Relaxed structures from a DFT study of these cases:
- an O vacancy with added H and F near the interface of amorphous SiO2 on amorphous InGaZnO4
- an O vacancy near the interface of amorphous SiO2 on amorphous InGaZnO4

They can include metastable forms and reference structures, such as a clean host or a free molecule. Learned potentials proposed many of the starting structures, and made any amorphous part.

A periodic cell (FGa20HIn20O149Si35Zn20, charge +1, net moment 1 μB), relaxed in r2SCAN:
246
Lattice="11 0 0 0 11 0 0 0 26.3236" pbc="T T T"
O 7.495 9.763 0.123
Si 9.182 9.907 0.138
O 6.768 1.819 0.316
O 4.62 3.545 0.511
O 1.45 7.495 0.508
O 9.57 0.371 0.564
Zn 8.851 2.078 0.614
Zn 0.412 5.698 0.572
Ga 6.296 0.102 0.681
O 2.105 2.497 0.718
In 5.204 5.617 0.728
O 2.195 10.406 0.796
O 9.486 5.925 0.965
F 6.624 7.24 1.179
O 9.825 8.851 1.225
Ga 0.613 8.608 1.941
Zn 2.938 3.815 2.014
H 2.981 8.729 2.105
In 1.91 0.94 2.157
O 9.054 3.163 2.195
O 1.043 4.712 2.216
In 8.644 7.263 2.192
O 6.242 10.908 2.473
O 4.311 5.307 2.598
O 2.507 8.275 2.822
Ga 10.695 3.549 2.871
O 0.715 10.157 3.116
O 6.045 2.86 3.152
O 10.783 7.362 3.163
O 3.577 10.744 3.228
O 0.456 1.935 3.288
Zn 5.144 9.498 3.286
O 3.148 2.412 3.422
Zn 7.881 2.454 3.515
Ga 5.656 4.552 3.734
Zn 3.658 6.845 3.684
O 7.161 5.646 3.848
O 8.107 8.515 3.772
In 5.019 1.226 3.924
Zn 0.737 5.838 4.011
Zn 7.527 10.327 3.992
Ga 2.242 9.868 4.172
O 5.117 7.92 4.297
O 8.584 0.848 4.399
O 10.378 4.429 4.536
In 10.692 0.604 4.704
O 2.415 6.09 4.913
In 9.925 8.208 4.918
Zn 6.843 7.333 5.025
O 5.851 10.551 5.024
Ga 2.629 2.185 5.208
O 1.849 0.506 5.344
O 4.85 4.609 5.406
In 8.453 4.907 5.422
O 7.335 3.13 5.593
O 2.73 8.941 5.657
O 10.779 9.817 5.807
O 4.367 1.9 5.887
O 8.606 6.923 5.947
O 0.201 6.945 6.098
Zn 4.882 9.123 6.077
O 1.937 3.558 6.251
Ga 3.234 4.982 6.266
O 10.269 1.835 6.395
Zn 10.95 3.66 6.424
In 8.129 1.36 6.523
Ga 1.903 7.498 6.507
Ga 5.675 3.474 6.71
O 6.213 7.891 6.986
O 8.232 10.389 7.178
O 9.494 4.745 7.327
In 2.004 10.456 7.259
O 3.054 6.38 7.428
Ga 10.021 6.609 7.549
O 6.203 1.748 7.62
O 6.641 4.877 7.647
O 4.219 10.119 7.629
Ga 4.536 0.934 7.657
Zn 10.081 9.809 7.665
O 4.067 3.895 7.877
Ga 7.534 8.831 7.876
O 2.754 1.292 8.068
O 1.572 8.584 8.127
O 9.233 8.126 8.312
Ga 2.447 3.044 8.435
Zn 5.697 6.564 8.412
Zn 10.459 1.661 8.478
O 8.564 2.213 8.509
O 0.356 10.966 8.515
Ga 7.985 4.021 8.64
O 0.607 3.28 8.739
O 0.389 6.155 8.791
In 2.305 6.969 9.397
Ga 6.762 1.463 9.471
O 4.364 7.629 9.499
O 6.864 9.204 9.559
O 4.984 0.731 9.695
Ga 10.796 4.681 9.681
Zn 4.849 4.103 9.848
In 4.759 9.61 9.792
O 6.633 3.3 9.928
O 8.96 4.921 9.945
Zn 0.923 9.664 10.037
O 3.139 3.025 10.228
O 6.293 6.121 10.426
O 3.497 5.545 10.567
O 2.832 10.131 10.758
O 7.653 0.702 10.874
In 8.361 9.631 10.942
O 10.3 10.361 10.874
In 3.137 1.137 11.018
O 1.383 8.008 11.077
Ga 7.934 5.855 11.236
O 0.547 4.981 11.338
Ga 4.776 6.732 11.326
O 9.768 2.531 11.413
Zn 2.371 4.263 11.524
O 8.954 7.325 11.667
In 7.739 2.652 11.849
Ga 10.569 0.915 11.863
O 1.266 1.631 11.978
O 4.766 8.518 12.024
O 5.689 2.509 12.34
In 0.135 6.924 12.354
Zn 10.569 3.852 12.617
O 7.595 4.648 12.587
In 2.686 8.944 12.737
O 7.575 9.483 12.861
O 3.587 1.115 13.085
O 4.56 5.735 13.07
O 9.907 0.072 13.432
O 2.177 6.875 13.377
Si 5.099 1.542 13.541
O 2.454 4.173 13.454
Ga 5.743 9.205 13.53
O 5.92 0.139 13.649
O 10.212 5.518 13.637
Zn 8.504 7.898 13.574
O 10.401 8.406 13.703
Zn 7.895 0.201 13.799
O 1.354 10.185 13.751
In 5.943 4.231 13.898
Si 3.105 5.634 13.889
In 1.888 2.051 14.014
O 8.2 2.113 14.014
O 10.839 2.702 14.144
Si 10.825 9.902 14.157
O 6.601 7.744 14.386
O 4.048 9.218 14.492
O 5.097 2.541 14.783
Si 9.447 2.57 14.979
Si 9.734 5.476 15.183
O 8.623 6.668 15.393
O 9.066 4.049 15.531
O 6.339 5.295 15.545
O 3.4 5.657 15.477
Si 6.967 6.735 15.617
O 10.363 10.046 15.722
O 2.052 2.026 15.995
O 0.008 5.719 16.127
Si 4.015 9.695 16.063
O 9.7 1.571 16.219
O 5.347 10.594 16.236
O 7.872 10.784 16.409
O 2.706 10.524 16.494
Si 9.478 0.029 16.649
O 4.352 3.733 17.042
Si 3.556 5.114 17.002
O 6.616 7.417 17.035
O 4.181 8.459 17.075
Si 6.481 0.186 17.198
Si 2.427 1 17.151
O 6.282 1.782 17.365
O 2.056 4.947 17.613
Si 0.554 5.542 17.626
Si 4.932 2.522 17.911
Si 5.218 7.498 17.857
O 3.759 1.41 18.003
O 4.417 6.107 17.956
O 1.231 0.916 18.242
O 9.86 10.797 18.192
O 0.577 7.035 18.262
O 10.551 4.6 18.494
O 6.439 10.513 18.668
Si 10.867 0.734 19.062
O 10.041 2.112 19.289
O 5.686 8.067 19.309
O 5.338 3.102 19.38
O 2.603 8.168 19.595
Si 1.167 7.42 19.7
Si 10.297 3.627 19.759
Si 5.873 9.592 19.86
O 3.068 3.957 20.381
O 4.379 9.983 20.377
O 0.191 0.055 20.488
O 1.381 6.059 20.537
O 0.163 8.412 20.491
Si 4.652 3.844 20.619
O 0.6 3.565 20.699
O 9.079 4.18 20.711
O 5.16 5.371 20.837
Si 3.322 8.87 20.875
Si 1.761 4.591 21.058
O 6.821 9.741 21.155
Si 0.576 9.742 21.334
O 2.158 9.639 21.698
O 4.004 7.678 21.765
O 4.92 3.014 21.981
Si 4.965 6.412 22.051
Si 8.787 3.968 22.286
O 6.459 6.921 22.365
O 7.507 3.026 22.494
O 6.074 0.802 22.701
O 1.928 4.737 22.657
O 10.796 9.775 22.735
Si 6.744 10.333 22.675
Si 6.076 2.388 22.906
O 8.868 7.983 22.895
O 10.115 3.407 23.01
O 8.474 5.373 23.132
Si 7.776 6.865 23.249
O 8.292 10.544 23.15
O 4.364 5.589 23.353
Si 9.412 9.424 23.441
O 5.969 9.342 23.663
Si 2.901 5.07 23.878
O 5.731 2.767 24.445
Si 10.551 3.405 24.573
O 2.338 6.342 24.738
O 0.73 2.326 24.8
O 2.937 3.72 24.789
O 7.418 6.93 24.852
O 2.813 9.08 25.04
O 9.686 9.348 25.029
O 2.989 0.938 25.097
O 10.882 4.904 25.151
Si 2.235 2.374 25.419
O 9.141 3.112 25.357
In 6.01 8.48 25.477
In 8.646 5.22 25.578
Si 2.664 7.593 25.706
Si 3.173 10.484 25.839
Si 5.939 3.089 26.007
O 6.794 4.497 26.203
O 4.247 7.318 26.239
O 4.792 10.294 26.236

A periodic cell (FGa20HIn20O149Si35Zn20, charge -1, net moment 1 μB), relaxed in r2SCAN:
246
Lattice="11 0 0 0 11 0 0 0 26.3236" pbc="T T T"
O 7.623 9.899 0.136
Si 9.314 10.024 0.146
O 6.807 1.892 0.335
Zn 0.569 5.719 0.531
O 1.634 7.454 0.501
O 9.712 0.485 0.581
O 4.722 3.691 0.55
Ga 6.361 0.17 0.74
Zn 8.879 2.137 0.665
O 2.189 2.51 0.709
O 2.2 10.464 0.787
In 5.501 5.724 0.866
O 9.671 5.971 0.915
O 10.026 8.946 1.159
H 7.097 6.466 1.404
F 5.817 8.382 1.418
Ga 0.933 8.661 1.935
Zn 3.042 3.871 1.982
In 8.838 7.405 2.057
In 1.943 0.991 2.198
O 9.052 3.275 2.206
O 1.109 4.735 2.204
O 6.162 10.938 2.514
O 4.344 5.4 2.632
Zn 4.77 9.369 2.748
Ga 10.717 3.622 2.87
O 2.627 8.387 2.872
O 10.885 7.428 3.109
O 0.76 10.237 3.122
O 6.04 2.881 3.168
O 0.468 2.011 3.291
O 3.591 10.861 3.304
O 3.176 2.495 3.424
Zn 7.888 2.489 3.511
Zn 3.691 6.976 3.714
O 8.172 8.516 3.692
Ga 5.593 4.543 3.787
Zn 7.459 10.288 3.867
In 5.08 1.215 3.995
O 7.049 5.645 4.013
Zn 0.82 5.898 3.95
Ga 2.29 9.813 4.131
O 8.604 0.826 4.252
O 5.134 8.196 4.314
O 10.389 4.524 4.519
In 10.686 0.618 4.657
O 2.453 6.136 4.939
Zn 6.84 7.404 4.947
In 9.97 8.206 4.866
Ga 2.604 2.216 5.174
O 6.199 10.873 5.282
O 1.796 0.568 5.367
O 4.786 4.572 5.446
In 8.427 4.931 5.441
O 7.321 3.127 5.597
O 2.674 9.023 5.717
O 10.636 9.862 5.812
O 4.304 1.893 5.915
O 8.635 6.963 5.932
Zn 5.046 9.318 5.983
O 0.232 6.997 6.117
O 10.148 1.855 6.325
O 1.904 3.56 6.277
Zn 10.905 3.648 6.342
Ga 3.19 4.987 6.29
In 7.951 1.213 6.368
Ga 1.937 7.533 6.519
Ga 5.664 3.489 6.726
O 6.232 7.928 6.962
In 2 10.494 7.237
O 9.49 4.759 7.327
O 3.06 6.394 7.454
Ga 10.026 6.631 7.524
O 8.188 10.49 7.507
O 6.163 1.811 7.627
O 4.265 10.14 7.585
Ga 4.531 0.96 7.667
O 6.625 4.897 7.655
Zn 10.058 9.836 7.684
O 4.039 3.904 7.908
Ga 7.54 8.807 7.907
O 2.768 1.267 8.195
O 1.599 8.62 8.183
O 9.246 8.126 8.338
Zn 10.391 1.666 8.351
Ga 2.422 3.04 8.447
Zn 5.657 6.585 8.354
O 0.352 0.004 8.489
O 8.517 2.206 8.475
Ga 7.984 4.012 8.61
O 0.586 3.251 8.759
O 0.378 6.159 8.797
Ga 6.85 1.443 9.417
In 2.294 6.961 9.407
O 4.365 7.617 9.503
O 6.844 9.063 9.613
O 5.051 0.705 9.704
Ga 10.785 4.671 9.661
In 4.767 9.603 9.731
Zn 4.861 4.107 9.838
O 6.643 3.281 9.934
O 8.949 4.891 9.948
Zn 0.948 9.648 9.974
O 3.15 3.037 10.25
O 6.269 6.066 10.438
O 3.472 5.558 10.594
O 2.854 10.112 10.748
O 7.688 0.681 10.883
In 8.38 9.595 10.886
O 10.326 10.308 10.861
In 3.16 1.121 10.958
O 1.383 8.007 11.098
Ga 7.922 5.838 11.221
O 0.532 4.97 11.334
Ga 4.771 6.729 11.316
O 9.773 2.518 11.422
Zn 2.359 4.259 11.524
O 8.962 7.291 11.67
Ga 10.575 0.889 11.801
In 7.739 2.672 11.799
O 1.274 1.59 11.952
O 4.751 8.488 12.051
In 0.129 6.909 12.344
O 5.709 2.506 12.357
Zn 10.572 3.836 12.614
O 7.61 4.646 12.601
In 2.681 8.936 12.714
O 7.566 9.459 12.812
O 3.6 1.102 13.052
O 4.554 5.714 13.091
O 9.925 0.065 13.402
O 2.169 6.864 13.395
Si 5.102 1.528 13.536
O 2.44 4.16 13.461
Ga 5.744 9.196 13.517
Zn 7.906 0.215 13.623
Zn 8.501 7.895 13.55
O 5.926 0.125 13.652
O 10.231 5.501 13.652
O 10.395 8.396 13.705
O 1.363 10.168 13.776
In 5.941 4.211 13.883
Si 3.095 5.619 13.891
In 1.887 2.015 13.968
O 8.203 2.098 13.996
Si 10.823 9.895 14.145
O 10.847 2.691 14.152
O 6.62 7.753 14.398
O 4.053 9.223 14.505
O 5.093 2.519 14.787
Si 9.444 2.548 14.962
Si 9.732 5.451 15.185
O 8.627 6.645 15.407
O 9.059 4.026 15.527
O 6.33 5.288 15.532
O 3.375 5.65 15.489
Si 6.972 6.721 15.611
O 10.353 10.044 15.711
O 2.103 2.02 15.951
Si 4.021 9.696 16.069
O 9.689 1.563 16.217
O 10.995 5.686 16.151
O 5.346 10.601 16.264
O 2.713 10.519 16.526
O 7.877 10.758 16.474
Si 9.478 0.021 16.65
O 4.364 3.736 17.042
Si 3.547 5.105 17.004
O 6.616 7.389 17.037
Si 2.445 1.018 17.132
O 4.188 8.457 17.083
Si 6.486 0.184 17.222
O 6.294 1.783 17.384
O 2.051 4.917 17.631
Si 0.55 5.515 17.642
Si 4.943 2.529 17.915
Si 5.219 7.487 17.855
O 3.764 1.423 18.009
O 4.402 6.104 17.963
O 1.23 0.994 18.207
O 9.9 10.802 18.189
O 0.591 7.013 18.268
O 10.543 4.595 18.531
O 6.43 10.523 18.699
Si 10.89 0.76 19.05
O 10.032 2.112 19.325
O 5.698 8.055 19.304
O 5.348 3.12 19.379
O 2.623 8.112 19.615
Si 1.166 7.406 19.71
Si 10.3 3.624 19.803
Si 5.878 9.575 19.872
O 3.108 4.065 20.37
O 4.379 9.957 20.38
O 0.276 0.075 20.458
O 0.171 8.441 20.453
Si 4.686 3.88 20.623
O 1.318 6.063 20.588
O 0.639 3.544 20.693
O 9.093 4.188 20.765
O 5.273 5.379 20.85
Si 3.345 8.828 20.887
Si 1.771 4.6 21.075
O 6.822 9.699 21.169
Si 0.608 9.753 21.31
O 2.178 9.599 21.701
O 4.051 7.654 21.773
O 4.91 3.019 21.97
Si 5.024 6.398 22.083
Si 8.786 4.012 22.351
O 6.488 6.934 22.466
O 6.112 0.826 22.602
O 7.471 3.118 22.576
O 1.944 4.693 22.668
O 10.819 9.812 22.694
Si 6.778 10.356 22.669
Si 6.053 2.395 22.918
O 8.89 8.038 22.937
O 10.118 3.41 23.027
O 8.334 10.606 23.086
O 8.526 5.433 23.195
O 4.388 5.532 23.319
Si 7.811 6.924 23.352
Si 9.445 9.494 23.436
O 6.041 9.401 23.712
Si 2.925 5.067 23.88
O 5.638 2.639 24.461
Si 10.61 3.412 24.582
O 2.357 6.388 24.642
O 0.778 2.32 24.775
O 2.971 3.733 24.805
O 7.495 7.036 24.954
O 9.765 9.498 25.003
O 3.002 0.94 25.059
O 10.983 4.904 25.122
O 2.941 9.083 25.078
Si 2.274 2.374 25.417
O 9.222 3.13 25.391
In 8.729 5.23 25.624
In 6.025 8.592 25.565
Si 2.812 7.558 25.674
O 6.835 4.501 25.928
Si 3.213 10.518 25.858
Si 5.952 3.13 25.973
O 4.39 7.167 26.037
O 4.836 10.427 26.238

A periodic cell (FGa20HIn20O149Si35Zn20), relaxed in r2SCAN:
246
Lattice="11 0 0 0 11 0 0 0 26.3236" pbc="T T T"
Si 9.176 10.049 0.125
O 6.78 1.962 0.371
O 9.635 0.473 0.64
Zn 8.857 2.15 0.629
O 4.726 3.74 0.555
O 1.582 7.609 0.636
Ga 6.302 0.236 0.714
O 2.221 2.55 0.727
Zn 0.373 5.797 0.718
O 2.216 10.556 0.77
In 5.522 5.765 0.884
O 9.457 6.077 1.084
O 9.69 8.92 1.182
F 6.028 8.469 1.413
Ga 0.37 8.698 1.823
Zn 3.092 3.853 1.972
H 2.653 7.964 2.007
In 7.832 6.908 2.121
In 1.995 0.999 2.192
O 9.057 3.256 2.222
O 1.077 4.699 2.225
O 6.193 10.93 2.505
O 4.337 5.308 2.704
O 3.085 8.252 2.833
Zn 4.911 9.32 2.799
Ga 10.724 3.552 2.886
O 0.804 10.112 3.026
O 6.055 2.786 3.185
O 0.159 7.415 3.151
O 0.463 1.923 3.272
O 3.614 10.778 3.33
O 3.177 2.439 3.436
Zn 7.898 2.365 3.437
O 8.113 8.357 3.664
Ga 5.626 4.448 3.772
Zn 7.523 10.184 3.806
Zn 3.911 6.819 3.927
In 5.095 1.133 4.022
O 7.104 5.587 3.966
Zn 0.902 5.805 3.962
Ga 2.301 9.681 4.021
O 8.615 0.748 4.218
O 5.252 8.142 4.417
O 10.441 4.438 4.549
In 10.685 0.55 4.647
In 9.956 8.041 4.719
O 2.511 6.05 4.982
Zn 6.904 7.342 5.122
Ga 2.603 2.128 5.18
O 1.762 0.489 5.347
O 6.281 10.808 5.271
In 8.489 4.814 5.42
O 4.848 4.524 5.457
O 7.336 3.072 5.601
O 2.63 8.924 5.62
O 10.479 9.755 5.671
O 4.295 1.791 5.911
O 8.67 6.84 5.909
Zn 5.145 9.303 6.034
O 0.238 6.926 6.073
In 7.95 1.134 6.343
O 10.134 1.78 6.316
O 1.928 3.482 6.295
Ga 3.242 4.9 6.34
Zn 10.931 3.561 6.399
Ga 1.945 7.442 6.495
Ga 5.721 3.457 6.75
O 6.298 7.901 7.056
In 2.05 10.415 7.196
O 9.51 4.692 7.331
O 3.086 6.338 7.465
Ga 10.052 6.567 7.49
O 6.174 1.764 7.612
Zn 10.086 9.745 7.572
O 4.268 10.094 7.568
O 8.211 10.477 7.574
Ga 4.533 0.921 7.691
O 6.646 4.87 7.671
O 4.054 3.826 7.899
Ga 7.589 8.798 8.008
O 1.611 8.558 8.123
O 2.759 1.202 8.189
O 9.288 8.067 8.302
Zn 10.372 1.567 8.353
Ga 2.411 2.974 8.432
Zn 5.709 6.559 8.434
O 0.358 10.913 8.412
O 8.525 2.178 8.483
Ga 8.005 3.985 8.626
O 0.57 3.187 8.741
O 0.415 6.09 8.755
Ga 6.871 1.423 9.405
In 2.304 6.937 9.396
O 4.366 7.61 9.517
O 5.056 0.676 9.686
Ga 10.794 4.63 9.651
O 6.877 9.048 9.694
In 4.787 9.581 9.793
O 6.641 3.259 9.925
Zn 4.853 4.056 9.855
O 8.962 4.901 9.938
Zn 0.927 9.639 9.952
O 3.129 3.01 10.232
O 6.283 6.074 10.441
O 3.497 5.525 10.579
O 2.843 10.105 10.744
O 10.329 10.358 10.84
O 7.67 0.68 10.89
In 3.136 1.109 10.972
In 8.39 9.639 10.98
O 1.37 8.003 11.058
Ga 7.937 5.836 11.226
O 0.534 4.968 11.318
Ga 4.774 6.714 11.332
O 9.755 2.532 11.418
Zn 2.357 4.248 11.518
O 8.958 7.302 11.681
Ga 10.568 0.916 11.826
In 7.721 2.646 11.823
O 1.267 1.616 11.954
O 4.756 8.5 12.039
O 5.68 2.524 12.345
In 0.129 6.92 12.334
Zn 10.547 3.861 12.606
O 7.611 4.638 12.593
In 2.675 8.948 12.718
O 7.585 9.472 12.896
O 3.583 1.111 13.053
O 4.558 5.724 13.084
O 9.907 0.071 13.401
O 2.176 6.876 13.361
Si 5.087 1.538 13.528
O 2.443 4.173 13.45
Ga 5.736 9.202 13.529
O 5.913 0.138 13.623
Zn 8.503 7.878 13.582
O 10.238 5.524 13.651
O 10.403 8.408 13.698
Zn 7.89 0.209 13.789
O 1.352 10.187 13.76
In 5.945 4.215 13.893
Si 3.094 5.632 13.884
In 1.88 2.041 13.979
O 8.192 2.113 14.013
O 10.835 2.709 14.13
Si 10.816 9.908 14.146
O 6.569 7.729 14.384
O 4.038 9.248 14.493
O 5.088 2.524 14.782
Si 9.444 2.579 14.962
Si 9.73 5.482 15.185
O 8.605 6.669 15.376
O 9.059 4.055 15.52
O 6.331 5.279 15.545
O 3.362 5.673 15.479
Si 6.946 6.725 15.609
O 10.336 10.064 15.71
O 2.078 2.051 15.958
Si 4.009 9.731 16.059
O 9.71 1.595 16.211
O 10.973 5.734 16.166
O 5.331 10.647 16.234
O 7.859 10.834 16.406
O 2.698 10.552 16.51
Si 9.468 0.059 16.644
O 4.332 3.761 17.038
Si 3.523 5.136 17.004
O 6.604 7.403 17.031
Si 2.42 1.042 17.137
O 4.189 8.494 17.069
Si 6.468 0.23 17.2
O 6.261 1.822 17.401
O 2.028 4.959 17.628
Si 0.53 5.568 17.661
Si 4.907 2.567 17.934
Si 5.207 7.516 17.852
O 3.735 1.451 18.017
O 4.383 6.138 17.952
O 1.197 0.997 18.2
O 9.847 10.854 18.192
O 0.583 7.071 18.271
O 10.523 4.661 18.56
O 6.446 10.529 18.654
Si 10.853 0.806 19.051
O 10.025 2.176 19.317
O 5.685 8.087 19.297
O 5.294 3.175 19.394
O 2.607 8.19 19.603
Si 1.157 7.47 19.713
Si 10.274 3.682 19.828
Si 5.879 9.611 19.849
O 4.383 10.021 20.346
O 3.06 4.082 20.434
O 0.219 0.131 20.465
O 0.159 8.495 20.463
Si 4.646 3.936 20.648
O 1.324 6.126 20.584
O 0.594 3.618 20.745
O 9.057 4.22 20.792
O 5.198 5.45 20.863
Si 3.329 8.917 20.869
Si 1.735 4.669 21.119
O 6.829 9.743 21.138
Si 0.583 9.816 21.314
O 2.164 9.698 21.677
O 4.022 7.747 21.768
O 4.916 3.102 22.001
Si 4.979 6.484 22.087
Si 8.768 4.074 22.385
O 6.459 6.994 22.449
O 6.102 0.876 22.542
O 7.477 3.151 22.638
Si 6.75 10.4 22.637
O 1.892 4.816 22.716
O 10.8 9.863 22.704
Si 6.048 2.429 22.924
O 8.871 8.087 22.936
O 10.12 3.538 23.082
O 8.295 10.638 23.105
O 8.488 5.499 23.206
Si 7.777 6.984 23.341
O 4.333 5.668 23.357
Si 9.424 9.54 23.443
O 5.953 9.458 23.65
Si 2.883 5.177 23.925
O 5.603 2.604 24.473
Si 10.579 3.538 24.644
O 0.754 2.458 24.843
O 2.962 3.829 24.829
O 2.296 6.459 24.753
O 7.445 7.117 24.942
O 2.967 1.028 25.018
O 9.75 9.543 25.015
O 2.854 9.165 25.065
O 10.897 5.038 25.239
Si 2.27 2.464 25.426
O 9.194 3.218 25.432
In 5.962 8.654 25.503
In 8.683 5.339 25.667
Si 2.738 7.671 25.731
O 6.796 4.548 25.818
Si 3.18 10.608 25.817
Si 5.937 3.177 25.949
O 4.301 7.32 26.174
O 4.794 10.483 26.211
O 7.513 10.035 26.288

A periodic cell (FGa20HIn20O149Si35Zn20, charge +1, net moment 1 μB), relaxed in r2SCAN:
246
Lattice="11 0 0 0 11 0 0 0 26.3236" pbc="T T T"
Si 8.893 9.806 0.172
O 6.673 1.887 0.377
O 4.612 3.7 0.54
O 1.567 7.415 0.52
Zn 8.831 1.95 0.648
Ga 6.169 0.164 0.677
O 2.215 2.431 0.755
In 5.343 5.736 0.832
Zn 0.34 5.811 0.774
O 2.044 10.325 0.814
O 9.248 0.164 0.946
O 9.129 8.45 0.994
O 9.23 5.675 1.26
F 5.995 8.128 1.452
H 9.056 4.753 1.662
Zn 3.04 3.834 1.999
Ga 1.325 8.615 2.008
In 7.946 7.213 2.136
In 2.001 0.927 2.223
O 9.121 3.26 2.162
O 1.085 4.673 2.208
O 6.144 10.834 2.46
O 4.342 5.378 2.667
Zn 4.836 9.316 2.778
Ga 10.792 3.508 2.925
O 2.976 8.417 2.875
O 0.198 7.401 2.985
O 6.08 2.87 3.137
O 0.453 1.866 3.247
O 0.877 10.119 3.162
O 3.632 10.905 3.307
O 3.158 2.501 3.458
Zn 7.926 2.478 3.483
Ga 5.664 4.548 3.741
O 7.163 5.697 3.803
Zn 3.838 6.947 3.848
O 8.162 8.518 3.754
Zn 7.534 10.319 3.806
In 5.136 1.213 4
Zn 0.902 5.842 3.987
O 8.642 0.853 4.244
Ga 2.398 9.863 4.22
O 5.274 8.173 4.38
O 10.462 4.453 4.523
In 10.081 8.134 4.616
In 10.715 0.566 4.695
O 2.542 6.086 4.949
Zn 6.956 7.448 5.111
Ga 2.658 2.186 5.219
O 6.27 10.886 5.254
O 1.846 0.521 5.396
O 4.91 4.616 5.428
In 8.509 4.907 5.391
O 7.381 3.156 5.537
O 2.782 8.983 5.734
O 10.579 9.774 5.701
O 8.749 6.912 5.816
O 4.366 1.89 5.907
O 0.299 6.982 6.011
Zn 5.146 9.341 6.022
O 10.195 1.826 6.331
O 1.964 3.55 6.292
Ga 3.29 4.971 6.314
In 8.002 1.224 6.368
Zn 10.963 3.616 6.44
Ga 1.984 7.504 6.515
Ga 5.742 3.522 6.731
O 6.338 7.956 7.026
O 9.538 4.763 7.292
In 2.119 10.464 7.296
Ga 10.095 6.63 7.437
O 3.123 6.391 7.456
O 8.266 10.526 7.533
O 6.232 1.842 7.601
O 6.694 4.93 7.634
Zn 10.139 9.785 7.592
O 4.34 10.165 7.597
Ga 4.596 0.99 7.701
O 4.099 3.9 7.88
Ga 7.622 8.862 7.985
O 1.609 8.595 8.135
O 2.815 1.288 8.169
O 9.313 8.104 8.261
Zn 10.414 1.621 8.385
Ga 2.453 3.055 8.428
Zn 5.733 6.622 8.42
O 0.397 10.97 8.44
O 8.567 2.239 8.467
Ga 8.029 4.045 8.618
O 0.603 3.258 8.721
O 0.451 6.141 8.709
Ga 6.905 1.486 9.416
In 2.331 6.986 9.4
O 4.392 7.669 9.504
Ga 10.819 4.703 9.636
O 5.097 0.745 9.682
O 6.914 9.101 9.673
In 4.83 9.639 9.809
O 6.68 3.32 9.918
Zn 4.892 4.12 9.865
O 8.988 4.968 9.915
Zn 0.942 9.685 9.992
O 3.164 3.067 10.222
O 6.29 6.107 10.424
O 3.511 5.578 10.571
O 2.868 10.161 10.724
O 10.338 10.406 10.833
O 7.704 0.727 10.888
In 3.15 1.166 10.971
In 8.409 9.672 10.992
O 1.393 8.045 11.063
Ga 7.95 5.878 11.215
O 0.554 5.021 11.305
Ga 4.79 6.761 11.327
O 9.773 2.585 11.406
Zn 2.376 4.294 11.512
O 8.966 7.345 11.673
Ga 10.578 0.966 11.823
In 7.743 2.689 11.839
O 1.279 1.669 11.943
O 4.774 8.546 12.026
O 5.693 2.556 12.331
In 0.144 6.955 12.339
Zn 10.583 3.895 12.604
O 7.613 4.686 12.584
In 2.688 8.983 12.718
O 7.591 9.503 12.898
O 3.589 1.146 13.047
O 4.56 5.762 13.076
O 9.909 0.108 13.384
O 2.444 4.205 13.442
O 2.181 6.91 13.361
Si 5.095 1.574 13.518
Ga 5.742 9.235 13.535
O 5.916 0.17 13.615
O 10.249 5.551 13.648
Zn 8.509 7.907 13.583
O 10.411 8.444 13.679
O 1.356 10.232 13.737
Zn 7.893 0.239 13.783
In 5.946 4.254 13.886
Si 3.098 5.663 13.881
In 1.888 2.067 13.985
O 8.195 2.142 14.006
O 10.839 2.728 14.129
Si 10.822 9.946 14.126
O 6.57 7.76 14.382
O 4.032 9.255 14.482
O 5.087 2.564 14.768
Si 9.448 2.599 14.963
Si 9.73 5.505 15.18
O 8.607 6.694 15.365
O 9.062 4.077 15.515
O 6.332 5.307 15.543
O 3.365 5.687 15.475
Si 6.948 6.753 15.606
O 10.337 10.087 15.687
O 2.05 2.049 15.969
Si 3.996 9.732 16.052
O 9.691 1.605 16.21
O 10.966 5.756 16.17
O 5.324 10.642 16.207
O 7.851 10.823 16.406
O 2.686 10.55 16.502
Si 9.46 0.062 16.631
O 4.319 3.764 17.036
Si 3.519 5.143 16.998
O 6.601 7.427 17.03
Si 2.407 1.036 17.141
O 4.176 8.498 17.067
Si 6.453 0.223 17.181
O 6.258 1.819 17.359
O 2.022 4.976 17.624
Si 0.514 5.554 17.663
Si 5.199 7.52 17.844
Si 4.908 2.558 17.904
O 4.384 6.138 17.947
O 3.734 1.445 18.003
O 1.199 0.978 18.225
O 9.85 10.816 18.17
O 0.522 7.034 18.328
O 10.523 4.596 18.534
O 6.378 10.537 18.643
Si 10.846 0.752 19.053
O 9.991 2.111 19.32
O 5.661 8.083 19.3
O 5.325 3.143 19.37
O 2.555 8.151 19.645
Si 10.27 3.619 19.797
Si 1.115 7.413 19.766
Si 5.833 9.611 19.84
O 3.062 4.023 20.351
O 4.34 9.98 20.384
O 0.194 0.054 20.463
Si 4.644 3.9 20.603
O 1.31 6.052 20.612
O 0.12 8.412 20.56
O 0.591 3.527 20.71
O 9.079 4.185 20.788
O 5.174 5.42 20.831
Si 3.287 8.875 20.906
Si 1.738 4.574 21.066
O 6.806 9.776 21.113
Si 0.543 9.765 21.36
O 2.125 9.648 21.732
O 3.975 7.686 21.798
O 4.899 3.087 21.978
Si 4.949 6.429 22.068
Si 8.766 4.033 22.364
O 6.429 6.958 22.429
O 6.046 0.871 22.604
O 7.469 3.123 22.614
Si 6.688 10.389 22.621
O 1.922 4.634 22.665
O 10.748 9.864 22.749
Si 6.027 2.435 22.918
O 8.838 8.072 23.001
O 10.086 3.508 23.135
O 8.219 10.607 23.136
O 8.464 5.462 23.194
O 4.344 5.563 23.34
Si 7.744 6.951 23.319
Si 9.372 9.545 23.494
O 5.832 9.418 23.562
Si 2.899 5.009 23.867
O 5.616 2.701 24.469
Si 10.493 3.472 24.706
O 2.262 6.282 24.672
O 2.936 3.667 24.796
O 0.672 2.413 24.94
O 7.374 7.018 24.926
O 2.75 9.027 25.024
O 2.811 0.863 25.077
O 9.669 9.603 25.075
O 10.745 5.001 25.321
In 5.823 8.587 25.384
Si 2.211 2.352 25.455
O 9.113 3.104 25.485
In 8.594 5.286 25.564
Si 2.684 7.505 25.629
Si 3.024 10.433 25.844
Si 5.872 3.139 26.002
O 4.273 7.219 26.034
O 6.769 4.516 26.059
O 7.26 9.955 26.13
O 4.622 10.333 26.286
